Calculated properties

When Ba<sub>2</sub>SrIn<sub>2</sub>AsP<sub>3</sub> [Cm, No. 8] is calculated with HSE06, the energy relative to the composition-weighted average of Ba<sub>2</sub>SrIn<sub>2</sub>As<sub>4</sub> and Ba<sub>2</sub>SrIn<sub>2</sub>P<sub>4</sub> in their C2/m forms is 5.525 meV atom⁻¹.